First-principles data

Within DFT (LDA), the (001) surface of Ni3Sn4 in C2/m (14.9 Å film) is found to have an E$_{surf}$ of 1.16 J m⁻².
Within r2SCAN+rVV10, a neutral O vacancy (site 2 of 12) in Li4Nb3Mn3Te2O16 in Cm (28-atom cell, from the pure elements) (remark: not the ground state; doubtful: it includes the strain energy of another functional's geometry) is found to have a formation energy E$_{f}$ of 3.96 eV.
Within rigid-ion Morse (force field), ordered Sn$_{0.5}$Ge$_{0.5}$O$_{2}$ in P2$_{1}$/c, monoclinic is found to have a V/N of 10.0 Å³ per atom.
Rb$_{3}$BrI$_{2}$ in P4/mmm, tetragonal was studied in vdW-DF-C09 (remark: doubtful: it includes the strain energy of another functional's geometry), where its formation energy per atom equals -2.07 eV/atom.